Crystal, Symmetry, System, Functional, Remark, Atomic volume [Å³/atom]
Sn2PbBeAs4, I-4, -, DFT (PBEsol), -, 27.0
CuLuP2, P4/nmm, -, SevenNet-0 (machine-learned potential), -, 16.1
Au3In3S3Te2Se, Cm, -, r2SCAN meta-GGA, doubtful: this method may have relaxed the cell to another structure than the given one, 28.9
SnSSe, Pm, -, HSE06+D3, -, 25.1
Pt2W3Ta, Cmmm, -, r²SCAN+rVV10, -, 15.7
Ti2YAs3, I4/mmm, -, SevenNet-l3i5 (machine-learned potential), -, 19.9
In7NP3As3, R3m, -, GFN1-xTB (tight binding), -, 25.6
Ag5Cr, Cmmm, ferromagnetic alignment, DFT-LDA, -, 15.8
ordered LaAs0.8Sb0.2, R-3m, -, DFT (PBEsol), -, 29.5
BaPdP, P63/mmc, -, DFT (PBEsol), -, 23.6
Zr3W2, I4/mmm, -, r2SCAN meta-GGA, -, 19.8
Mo5Ru, P4/mmm, -, SevenNet-0 (machine-learned potential), -, 15.6